First-principles data

Crystal	Symmetry	Case	Theory	Average DOS within approximately ±0.4 eV of the Fermi level [states/eV per atom]
AgAuCa<sub>2</sub>	Fm-3m	neutral missing gold atom, simulation box of 32 atoms	DFT-PBEsol	0.638